Simulation summary

compound & symmetry & method & result \\
\hline
Li3Sn & P6_3/mmc, no. 194 & r²SCAN & atomic volume 20 A^3/atom \\
CuAuH2Se2 & P2/c, no. 13 & r2SCAN+D4 & atomic volume 18 A^3/atom \\
LiPt2Cu & P-6m2, no. 187 & r²SCAN & mass density 13.99 g/cc; atomization energy per atom 4.60 eV per atom; Fermi-level density of states 0.34 per eV per atom \\
SrGa2Se4 & I422, no. 97 & r2SCAN+rVV10 & total (electronic + ionic) dielectric constant 10 \\